First-principles data

wurtzite AlN, Ge substituting for Al complexed with the H interstitial, charge +1, spin 1/2, about Cs symmetry, nucleus: N with 4 Al at 1.88 to 1.90 Å, 2.29 Å from the atom with the most spin, mean of 2 alike; DD-PBE0 on HSE06 geometries (remark: this charge is never the stable one); ¹⁴N isotropic hyperfine coupling constant: 8.96 MHz; ¹⁴N dipolar HFCC A_dip (A∥ = A_iso + 2A_dip): 3.55 MHz; ¹⁴N NQCC: 0.11 MHz; site spin magnetisation (Voronoi-cell integration): 0.063 electrons